Computed values

[r2SCAN shifted to the HSE06 gap] OsO(PO4) (space group C2/c): direct-transition absorption coefficient α(589 nm) = 9.5 per μm
[r2SCAN shifted to the HSE06 gap] CaB2C6 (space group Fmm2): direct-transition absorption coefficient α(589 nm) = 24 per μm
[r2SCAN+U+rVV10 shifted to the HSE06 gap] CsCuNiCl6 (space group C2): direct-transition absorption coefficient α(589 nm) = 10 per μm
[r2SCAN+rVV10 shifted to the HSE06 gap] Tl2AgICl6 (space group C2/m): direct-transition absorption coefficient α(589 nm) = 21 per μm